Relaxed structures from a DFT study of In on Al's site at the perfect basal screw dislocation in AlN (P63mc)

They can include metastable forms and reference structures, such as a clean host or a free molecule. Learned potentials proposed many of the starting structures, and made any amorphous part.

The defect in the dipole's cell (Al287InN288), relaxed in r2SCAN:
576
Lattice="16.2484 -14.9327 1.5532 16.1962 14.9327 -1.5536 0 0 12.4276" pbc="T T T"
N 22.725 7.185 -0.661
Al 10.135 7.754 -0.591
Al 20.931 7.777 -0.484
N 20.937 9.672 -0.46
N 20.936 4.703 -0.386
Al 11.944 5.279 -0.385
N 11.932 7.173 -0.436
N 17.327 7.181 -0.371
Al 15.532 7.767 -0.361
N 15.535 9.662 -0.361
Al 11.937 10.237 -0.445
Al 17.328 10.255 -0.358
N 15.538 4.689 -0.282
Al 17.328 5.286 -0.297
N 17.326 12.15 -0.288
Al 15.533 12.738 -0.262
N 11.926 2.19 -0.162
Al 20.918 2.8 -0.246
N 17.316 2.2 -0.123
Al 15.527 2.793 -0.133
N 15.544 -0.297 0.125
Al 17.323 0.302 0.106
N 20.951 -0.309 0.187
Al 11.956 0.289 0.159
N 3.775 2.2 0.183
Al 29.063 2.791 0.18
N 17.343 -2.787 0.296
Al 15.552 -2.195 0.269
N 25.418 2.186 0.327
N 11.961 -2.797 0.357
Al 20.955 -2.213 0.392
N 10.197 -0.308 0.351
Al 22.726 0.296 0.372
Al 10.175 -2.193 0.501
Al 7.442 2.789 0.518
N 10.163 -5.266 0.622
Al 22.756 -4.694 0.643
N 22.741 -2.803 0.634
N 7.439 4.684 0.583
Al 25.451 5.275 0.595
N 26.391 -5.285 0.944
Al 6.535 -4.67 0.926
N 9.216 7.166 0.946
Al 23.644 7.771 0.866
N 6.523 -2.772 0.958
Al 23.677 2.793 0.994
N 23.662 4.686 0.952
Al 9.226 5.268 0.956
Al 26.405 -2.207 1.07
N 20.023 7.185 1.084
Al 12.838 7.762 1.125
N 12.842 9.653 1.115
Al 20.026 10.255 1.111
N 28.192 -2.804 1.205
Al 4.732 -2.199 1.17
N 26.435 -0.32 1.235
N 9.177 2.187 1.236
N 12.848 4.686 1.195
Al 20.024 5.291 1.169
N 14.633 7.175 1.193
Al 18.228 7.771 1.174
N 18.232 9.666 1.186
Al 14.634 10.248 1.194
Al 6.481 0.324 1.302
N 18.233 4.696 1.263
Al 14.639 5.28 1.256
N 14.636 12.143 1.276
Al 18.228 12.739 1.273
N 4.72 -0.302 1.372
N 31.781 -0.297 1.438
Al 28.189 0.286 1.409
N 14.625 2.196 1.438
N 20 2.196 1.354
Al 12.837 2.792 1.377
Al 18.218 2.798 1.403
Al 1.121 0.3 1.46
N 14.654 -12.738 1.67
Al 18.242 -12.136 1.698
N 12.868 -0.302 1.73
N 18.244 -0.297 1.676
Al 14.644 0.296 1.658
Al 20.027 0.304 1.689
N 28.155 2.189 1.721
N 18.256 -10.238 1.841
N 14.655 -2.789 1.838
Al 18.249 -2.197 1.839
Al 4.683 2.805 1.779
N 12.874 -10.246 1.913
Al 14.665 -9.653 1.851
Al 20.048 -9.644 1.93
N 14.657 -7.757 1.915
Al 18.253 -7.165 1.933
N 18.255 -5.27 1.923
Al 14.657 -4.684 1.917
N 20.04 -2.788 1.945
Al 12.864 -2.198 1.883
Al 9.22 0.273 1.897
N 6.436 2.176 1.938
Al 26.379 2.796 1.89
N 20.047 -7.752 2.021
Al 12.863 -7.168 1.985
N 12.865 -5.276 1.998
Al 20.05 -4.685 2.001
N 23.727 -0.313 2.019
N 9.237 -2.776 2.099
N 26.378 4.685 2.104
Al 6.505 5.268 2.127
N 9.241 -7.757 2.163
Al 23.671 -7.178 2.243
N 23.68 -5.279 2.217
Al 9.248 -4.675 2.19
Al 23.68 -2.205 2.194
N 22.728 7.173 2.441
N 7.455 -5.261 2.455
Al 25.474 -4.69 2.48
Al 7.454 -2.188 2.499
Al 22.729 5.273 2.52
Al 10.133 7.758 2.515
N 25.464 -2.792 2.577
N 10.156 4.681 2.555
Al 20.933 7.769 2.62
N 20.938 9.667 2.645
N 3.822 -2.782 2.724
N 7.501 -0.293 2.71
N 22.661 2.168 2.689
N 20.932 4.704 2.722
Al 11.943 5.28 2.722
N 11.93 7.175 2.671
N 17.328 7.18 2.735
Al 15.533 7.767 2.745
N 15.536 9.661 2.746
Al 11.936 10.239 2.661
Al 17.329 10.254 2.748
Al 29.092 -2.201 2.786
Al 25.445 0.267 2.792
Al 10.151 2.795 2.778
N 15.538 4.689 2.824
Al 17.33 5.286 2.809
N 17.328 12.149 2.818
Al 15.536 12.738 2.844
N 29.101 -0.305 2.944
N 11.926 2.19 2.944
Al 20.907 2.805 2.866
N 2.028 -0.295 2.987
Al 3.808 0.309 2.974
Al 30.878 0.294 3.011
N 17.316 2.198 2.981
Al 15.528 2.792 2.973
N 17.344 -12.735 3.227
Al 15.556 -12.142 3.241
N 15.554 -0.297 3.226
Al 17.339 0.3 3.202
N 20.94 -0.305 3.295
Al 11.954 0.289 3.266
N 3.775 2.2 3.29
Al 29.064 2.791 3.288
N 15.564 -10.245 3.389
Al 17.355 -9.649 3.402
N 17.347 -2.785 3.399
Al 15.555 -2.195 3.374
Al 22.704 0.318 3.404
N 25.404 2.186 3.429
N 20.957 -10.23 3.482
Al 11.97 -9.651 3.493
N 11.954 -7.755 3.545
N 17.352 -7.754 3.477
Al 15.558 -7.166 3.469
N 15.559 -5.272 3.471
Al 17.352 -4.681 3.468
N 11.96 -2.798 3.464
Al 20.953 -2.205 3.498
N 10.197 -0.308 3.458
Al 20.958 -7.17 3.591
N 20.963 -5.272 3.571
Al 11.959 -4.69 3.558
Al 10.175 -2.193 3.608
Al 7.442 2.788 3.626
Al 10.158 -7.167 3.702
N 10.162 -5.27 3.727
Al 22.757 -4.683 3.743
N 22.741 -2.787 3.724
N 7.44 4.684 3.691
Al 25.449 5.276 3.702
N 22.752 -7.766 3.77
N 26.388 -5.278 4.048
Al 6.535 -4.67 4.033
Al 23.644 7.769 3.969
N 6.522 -2.772 4.065
Al 23.666 2.795 4.108
N 23.662 4.689 4.058
Al 9.226 5.27 4.062
N 9.216 7.168 4.051
Al 26.4 -2.198 4.173
N 20.023 7.186 4.19
Al 12.838 7.763 4.231
N 12.843 9.654 4.22
Al 20.027 10.254 4.216
N 28.187 -2.801 4.311
Al 4.732 -2.198 4.277
N 26.422 -0.312 4.331
N 9.177 2.186 4.344
N 12.847 4.686 4.302
Al 20.021 5.293 4.276
N 14.632 7.176 4.299
Al 18.228 7.771 4.28
N 18.232 9.666 4.293
Al 14.635 10.248 4.3
Al 6.481 0.324 4.41
N 18.23 4.697 4.369
Al 14.638 5.28 4.362
N 14.638 12.143 4.381
Al 18.228 12.739 4.379
N 4.72 -0.301 4.479
N 31.787 -0.297 4.543
Al 28.182 0.287 4.512
N 14.624 2.195 4.543
N 19.995 2.201 4.464
Al 12.837 2.792 4.483
Al 18.214 2.799 4.51
Al 1.125 0.301 4.567
N 14.655 -12.738 4.778
Al 18.242 -12.136 4.804
N 12.868 -0.303 4.834
N 18.243 -0.296 4.781
Al 14.645 0.295 4.759
Al 20.024 0.309 4.795
N 28.152 2.19 4.827
N 18.257 -10.238 4.947
N 14.655 -2.79 4.942
Al 18.249 -2.196 4.944
Al 4.683 2.807 4.886
N 12.874 -10.246 5.02
Al 14.665 -9.653 4.957
Al 20.048 -9.643 5.036
N 14.657 -7.757 5.021
Al 18.253 -7.165 5.039
N 18.255 -5.27 5.029
Al 14.657 -4.684 5.022
N 20.039 -2.787 5.049
Al 12.864 -2.198 4.989
Al 9.221 0.273 5.004
N 6.436 2.176 5.046
Al 26.374 2.794 4.993
N 20.047 -7.752 5.126
Al 12.863 -7.167 5.091
N 12.865 -5.275 5.104
Al 20.051 -4.683 5.106
N 23.72 -0.3 5.062
N 9.237 -2.776 5.205
N 26.379 4.686 5.209
Al 6.506 5.27 5.234
N 9.241 -7.757 5.271
Al 23.67 -7.174 5.348
N 23.678 -5.273 5.319
Al 9.248 -4.676 5.295
Al 23.675 -2.193 5.283
N 22.726 7.182 5.545
N 7.455 -5.262 5.56
Al 25.471 -4.683 5.584
Al 7.454 -2.188 5.607
Al 22.727 5.285 5.621
Al 10.133 7.761 5.62
N 25.46 -2.782 5.681
N 10.156 4.682 5.662
Al 20.932 7.774 5.725
N 3.823 -2.783 5.83
N 7.501 -0.293 5.817
N 22.661 2.181 5.788
N 20.931 4.711 5.83
Al 11.943 5.281 5.829
N 11.93 7.176 5.778
N 17.326 7.182 5.842
N 20.938 9.67 5.752
Al 11.938 10.239 5.766
Al 29.095 -2.2 5.89
Al 25.437 0.265 5.897
Al 10.152 2.796 5.885
N 15.536 4.689 5.931
Al 17.326 5.287 5.915
Al 15.532 7.768 5.852
N 15.536 9.661 5.852
Al 17.329 10.255 5.855
N 17.327 12.15 5.924
N 29.112 -0.304 6.04
Al 20.906 2.811 5.972
Al 15.535 12.739 5.951
N 2.029 -0.295 6.094
Al 3.809 0.31 6.082
Al 30.884 0.296 6.113
N 11.927 2.19 6.051
N 17.31 2.199 6.086
Al 15.524 2.792 6.079
N 17.345 -12.734 6.334
Al 15.557 -12.141 6.347
N 15.546 -0.298 6.329
Al 17.327 0.3 6.301
N 20.94 -0.299 6.401
Al 11.956 0.289 6.372
N 3.775 2.201 6.397
Al 29.064 2.796 6.391
N 15.565 -10.244 6.495
Al 17.355 -9.649 6.508
N 17.344 -2.788 6.502
Al 15.553 -2.195 6.479
Al 22.708 0.33 6.466
N 25.405 2.19 6.536
N 20.957 -10.228 6.59
Al 11.969 -9.649 6.598
N 17.352 -7.755 6.583
Al 15.558 -7.166 6.575
N 15.558 -5.273 6.577
Al 17.351 -4.683 6.573
N 11.961 -2.797 6.57
Al 20.95 -2.202 6.603
N 10.198 -0.308 6.565
N 11.955 -7.753 6.651
Al 20.959 -7.171 6.696
N 20.964 -5.277 6.673
Al 11.96 -4.688 6.664
Al 10.175 -2.193 6.715
Al 7.442 2.789 6.733
Al 10.16 -7.163 6.807
N 10.163 -5.266 6.832
Al 22.755 -4.679 6.845
N 22.738 -2.783 6.819
N 7.44 4.684 6.797
Al 25.453 5.289 6.805
N 22.754 -7.764 6.876
Al 6.535 -4.671 7.14
Al 23.643 7.768 7.077
N 26.388 -5.275 7.152
N 6.523 -2.772 7.171
Al 23.665 2.826 7.197
N 23.669 4.717 7.154
Al 9.225 5.271 7.168
N 9.214 7.17 7.157
Al 26.41 -2.197 7.274
N 20.02 7.196 7.295
Al 12.838 7.763 7.338
N 12.843 9.654 7.327
Al 20.026 10.254 7.324
N 28.194 -2.804 7.414
Al 4.732 -2.199 7.384
N 26.467 -0.313 7.41
N 12.847 4.686 7.409
Al 20.014 5.306 7.379
N 14.633 7.176 7.407
Al 18.225 7.775 7.387
N 18.23 9.669 7.4
Al 14.635 10.249 7.407
Al 6.481 0.324 7.517
N 9.177 2.187 7.45
N 18.226 4.699 7.474
Al 14.638 5.28 7.47
N 14.637 12.144 7.488
Al 18.228 12.739 7.486
N 4.721 -0.302 7.586
Al 28.208 0.293 7.608
N 19.986 2.204 7.568
Al 12.837 2.792 7.59
Al 18.207 2.801 7.615
N 31.785 -0.296 7.65
Al 1.124 0.301 7.674
N 14.625 2.195 7.651
N 14.655 -12.736 7.883
Al 18.243 -12.135 7.912
N 12.869 -0.302 7.941
N 18.217 -0.299 7.876
Al 14.646 0.294 7.867
Al 19.991 0.31 7.887
N 28.154 2.195 7.932
N 14.657 -2.789 8.049
Al 18.245 -2.198 8.047
Al 4.683 2.807 7.993
N 12.874 -10.242 8.125
N 18.257 -10.236 8.054
Al 14.666 -9.651 8.064
Al 20.049 -9.641 8.143
N 14.658 -7.756 8.128
Al 18.251 -7.167 8.146
N 18.251 -5.275 8.136
Al 14.658 -4.684 8.129
N 20.03 -2.809 8.142
Al 12.865 -2.198 8.096
N 23.812 -0.303 8.064
Al 9.221 0.273 8.111
Al 26.377 2.809 8.092
N 20.048 -7.747 8.234
Al 12.864 -7.166 8.197
N 12.865 -5.274 8.211
Al 20.047 -4.695 8.206
N 6.436 2.176 8.152
N 9.237 -2.776 8.312
N 26.379 4.695 8.315
Al 6.505 5.271 8.339
N 9.245 -7.747 8.376
N 23.677 -5.262 8.426
Al 9.248 -4.676 8.402
Al 23.69 -2.189 8.366
Al 23.669 -7.167 8.455
N 7.454 -5.262 8.668
Al 25.475 -4.682 8.69
Al 7.455 -2.188 8.713
Al 22.725 5.275 8.728
N 22.727 7.179 8.655
Al 10.135 7.757 8.725
N 25.468 -2.782 8.783
N 22.672 2.359 8.846
N 10.156 4.683 8.768
Al 20.932 7.77 8.835
N 3.822 -2.783 8.937
N 7.501 -0.294 8.924
Al 25.494 0.279 8.943
N 20.914 4.739 8.936
Al 11.944 5.28 8.936
N 11.931 7.174 8.884
N 20.937 9.668 8.86
Al 11.937 10.241 8.873
Al 29.093 -2.199 8.996
Al 10.152 2.796 8.992
N 15.538 4.689 9.039
Al 17.328 5.287 9.024
N 17.327 7.182 8.95
Al 15.532 7.768 8.96
N 15.535 9.662 8.96
Al 17.328 10.256 8.962
N 17.326 12.151 9.032
Al 20.891 2.848 9.062
Al 15.533 12.738 9.058
N 2.028 -0.295 9.202
N 29.107 -0.302 9.151
Al 3.808 0.31 9.188
Al 30.882 0.296 9.223
N 11.926 2.19 9.158
N 17.315 2.198 9.197
Al 15.527 2.791 9.188
N 17.345 -12.734 9.441
N 15.547 -0.297 9.44
Al 17.33 0.297 9.415
Al 15.557 -12.141 9.454
N 20.766 -0.364 9.493
Al 11.956 0.289 9.48
N 3.775 2.2 9.504
Al 29.064 2.794 9.5
N 15.564 -10.244 9.602
Al 17.355 -9.649 9.615
N 17.347 -2.786 9.612
Al 15.554 -2.195 9.587
N 25.408 2.192 9.639
N 20.957 -10.228 9.696
Al 11.972 -9.646 9.706
N 17.351 -7.755 9.691
Al 15.558 -7.166 9.683
N 15.558 -5.272 9.684
Al 17.352 -4.682 9.68
N 11.962 -2.796 9.677
Al 20.92 -2.232 9.706
N 10.198 -0.308 9.672
N 11.957 -7.751 9.759
Al 20.96 -7.164 9.804
N 20.965 -5.263 9.784
Al 11.961 -4.687 9.772
Al 10.175 -2.194 9.822
In 22.716 0.337 9.761
Al 7.442 2.789 9.839
Al 10.162 -7.159 9.914
N 10.164 -5.263 9.94
N 22.747 -2.743 9.933
N 7.44 4.685 9.903
Al 25.461 5.297 9.917
N 22.753 -7.762 9.981
Al 22.759 -4.661 9.952
Al 6.535 -4.672 10.247
Al 23.643 7.767 10.184
N 26.39 -5.281 10.255
N 6.522 -2.772 10.278
Al 23.69 2.864 10.295
N 23.674 4.737 10.283
Al 9.225 5.271 10.275
N 9.215 7.171 10.264
Al 26.401 -2.198 10.384
N 20.021 7.196 10.41
Al 12.838 7.762 10.445
N 12.841 9.654 10.434
Al 20.026 10.254 10.431
N 28.19 -2.799 10.521
Al 4.732 -2.199 10.491
N 26.425 -0.306 10.523
N 12.848 4.686 10.516
Al 20.018 5.305 10.496
N 14.633 7.176 10.514
Al 18.226 7.775 10.496
N 18.23 9.669 10.507
Al 14.634 10.249 10.514
Al 6.481 0.324 10.623
N 9.177 2.187 10.557
N 18.23 4.698 10.585
Al 14.639 5.28 10.577
N 14.635 12.144 10.595
Al 18.227 12.739 10.594
N 4.72 -0.302 10.693
Al 28.188 0.287 10.717
N 20.003 2.197 10.672
Al 12.838 2.791 10.697
Al 18.217 2.798 10.724
N 31.783 -0.296 10.759
Al 1.122 0.3 10.782
N 14.625 2.195 10.759
N 14.656 -12.737 10.99
Al 18.243 -12.135 11.019
N 12.869 -0.302 11.049
N 18.21 -0.3 11.011
Al 14.646 0.295 10.977
Al 19.979 0.302 11.023
N 28.154 2.19 11.039
Al 4.682 2.807 11.099
N 12.874 -10.243 11.233
N 18.257 -10.237 11.161
Al 14.666 -9.652 11.171
Al 20.048 -9.641 11.249
N 14.658 -7.756 11.236
N 18.252 -5.273 11.244
Al 14.658 -4.684 11.237
N 14.657 -2.789 11.157
Al 12.865 -2.197 11.203
Al 18.242 -2.199 11.163
Al 9.221 0.273 11.218
Al 26.38 2.796 11.206
N 20.048 -7.748 11.339
Al 12.864 -7.166 11.306
Al 18.251 -7.166 11.253
N 12.865 -5.274 11.319
Al 20.048 -4.692 11.325
N 20.033 -2.8 11.274
N 6.436 2.177 11.259
N 9.237 -2.776 11.42
N 26.38 4.686 11.422
Al 6.506 5.27 11.446
N 9.248 -7.743 11.484
N 23.677 -5.263 11.531
Al 9.248 -4.676 11.51
Al 23.702 -2.244 11.544
N 23.814 -0.384 11.502
Al 23.669 -7.169 11.559
N 7.454 -5.262 11.776
Al 25.484 -4.7 11.799
Al 7.455 -2.188 11.82
Al 22.728 5.29 11.847
N 25.488 -2.812 11.898
N 10.156 4.682 11.875
N 3.822 -2.782 12.044
N 7.501 -0.293 12.03
N 22.676 2.152 11.999
Al 29.09 -2.201 12.105
Al 25.488 0.268 12.124
Al 10.151 2.796 12.098
N 2.027 -0.295 12.309
N 29.096 -0.304 12.26
Al 3.808 0.309 12.295
Al 30.875 0.294 12.33
N 17.344 -12.734 12.548
Al 15.556 -12.142 12.561
N 15.564 -10.244 12.71
Al 17.355 -9.649 12.723
N 20.957 -10.228 12.803
Al 11.972 -9.649 12.814
N 17.352 -7.755 12.798
Al 15.558 -7.167 12.79
N 15.558 -5.273 12.792
Al 17.351 -4.682 12.789
N 11.955 -7.753 12.866
Al 20.957 -7.172 12.912
N 20.961 -5.278 12.894
Al 11.96 -4.688 12.879
Al 10.161 -7.162 13.025
N 22.754 -7.763 13.088
